Simulation summary

1. Ba$_{3}$TiCo$_{11}$As$_{36}$ (space group P$\bar{3}$): DFT (r2SCAN) (remark: the magnetic order is undecided) largest site-resolved magnetic moment 0.73 μB, saturation magnetization 0.08 T, modulus of the electron spin polarization P(E$_{F}$) 51 %, lowest energy among non-FM spin configurations, referenced to FM 0.0 meV per magnetic atom
2. ZnMn$_{2}$N$_{3}$ (space group R3m): DFT (r2SCAN) (remark: the magnetic order is undecided) largest site-resolved magnetic moment 3.10 μB, saturation magnetization 0.00 T, modulus of the electron spin polarization P(E$_{F}$) 0.00 %
3. BaLa$_{23}$V$_{7}$BO$_{48}$ (space group Pm): hybrid DFT (HSE06) (remark: the magnetic order is undecided) largest site-resolved magnetic moment 1.44 μB, saturation magnetization 0.12 T, lowest energy among non-FM spin configurations, referenced to FM 0.0 meV per magnetic atom
4. SrMn$_{4}$(PO$_{4}$)$_{6}$ (space group P2$_{1}$): r2SCAN+U largest site-resolved magnetic moment 2.61 μB, saturation magnetization 0.00 T, lowest energy among non-FM spin configurations, referenced to FM -5 meV per magnetic atom